Calculated properties

crystal, space group, theory, lowest zone-centre optic mode frequency (negative when imaginary) [1/cm]
NiCuAl, F-43m, EAM (force field), 191.5